formula, space group, system, method, WF [eV], experiment
Ti2Co2GeTe, Pmc21, (010) surface, r2SCAN meta-GGA, 3.76, -
MnFe3Ga(10-3) surface, P21/m, -, r2SCAN meta-GGA, 4.44, -
AgPt2O4, R-3m, (0001) surface, r²SCAN+rVV10, 5.75, -
Ba2PtScO3(100) surface, P4/nmm, -, r2SCAN meta-GGA, 1.75, -
NbSi(101) surface, Cmcm, -, r2SCAN meta-GGA, 4.37, -
WNiBe(112) surface, Imma, nonmagnetic calculation, r2SCAN meta-GGA, 4.74, -
NiZnSi(210) surface, F-43m, nonmagnetic calculation, r2SCAN meta-GGA, 4.66, -
Pr2NiSb2(100) surface, I-42d, nonmagnetic calculation, r²SCAN+rVV10, 3.65, -
ZrTi2C3(10-12) surface, P-3m1, -, r²SCAN+rVV10, 4.42, -
RbWO3(310) surface, Pm-3m, -, r²SCAN+rVV10, 3.09, -
AlB2-type HfB2(11-20) surface, -, -, r2SCAN meta-GGA, 4.37, HfB2 (P6/mmm): work function 3.85 eV
CaNiAs2(001) surface, Cmcm, nonmagnetic calculation, r2SCAN meta-GGA, 4.04, -
Cr2GeC MAX phase, P63/mmc, (10-12) surface, r2SCAN meta-GGA, 4.37, -
ScCo2RuB2(131) surface, Cmmm, -, r2SCAN meta-GGA, 4.29, -
α-Zr(11-22) surface, -, -, r2SCAN meta-GGA, 3.54, Zr (P63/mmc): work function 4.05 eV (thermionic)
Re2C(20-21) surface, P63/mmc, -, r2SCAN meta-GGA, 5.06, -
MgZr3C2N2(01-18) surface, R-3m, -, r2SCAN meta-GGA, 3.56, -
Pd7B4(100) surface, C2/c, -, r2SCAN meta-GGA, 4.62, -
Pt3Cu2Ga2(130) surface, Ibam, -, r2SCAN meta-GGA, 4.78, -
Zr3As(112) surface, Cmcm, -, r2SCAN meta-GGA, 3.77, -
Nb5WOs2, R-3m, (10-11) surface, r2SCAN meta-GGA, 3.62, -
TaMnCoAl(110) surface, F-43m, nonmagnetic calculation, r2SCAN meta-GGA, 4.64, -
Cu4S3(011) surface, P21212, -, r2SCAN meta-GGA, 5.61, -
GdCu5In(0001) surface, R-3m, -, r2SCAN meta-GGA, 3.34, -